First-principles data

We ran HSE06 on CdHg2Te3 (space group Cmc21) and found that its atomic volume is 35.4 Å³/atom.
When β-Mn-type Mo<sub>3</sub>Al<sub>2</sub>C is calculated with PBEsol, the atomic volume is 13.2 Å³/atom.
When La2CoAg (space group P21/m) is calculated with PBEsol, the atomic volume is 24.1 Å³/atom.
When tetragonal ZrTi<sub>2</sub>In<sub>5</sub> (space group I4/mmm) is calculated with PBEsol, the atomic volume is 20.0 Å³/atom.
When monoclinic Hg<sub>2</sub>Cd<sub>3</sub>S<sub>3</sub>Te<sub>2</sub> (space group Cm) is calculated with r2SCAN, the atomic volume is 29.3 Å³/atom.
We ran r2SCAN on orthorhombic Ba<sub>2</sub>Mg<sub>2</sub>AlGa (space group Imma) and found that its atomic volume is 31.5 Å³/atom.
We ran PBEsol on orthorhombic Hf<sub>2</sub>ZrNi<sub>3</sub>Ga<sub>3</sub> (space group Amm2) and found that its atomic volume is 15.0 Å³/atom.
We ran SevenNet-l3i5 (machine-learned potential) on tetragonal LiBaNb<sub>2</sub>O<sub>6</sub> (space group P4/mmm) and found that its atomic volume is 13.6 Å³/atom.
When tetragonal Ir<sub>4</sub>Al (space group I4/m) is calculated with PBEsol, the atomic volume is 14.0 Å³/atom.
We ran r2SCAN+D3(BJ) on Hf6ZrTiN2 (space group Fm-3m) and found that its atomic volume is 17.7 Å³/atom.
We ran SevenNet-0 (machine-learned potential) on monoclinic AuBiO<sub>2</sub> (space group P2<sub>1</sub>/m) and found that its atomic volume is 17.9 Å³/atom.
We ran MEAM (force field) on MnFe4 (space group I4/mmm) and found that its atomic volume is 11.8 Å³/atom.